At the r2SCAN level, ScIr2 (P63/mmc) shows a states at the Fermi level per eV per atom of its element (Sc 3d) of 0.32 and a states at the Fermi level per eV per atom of its element (Ir 5d) of 0.26.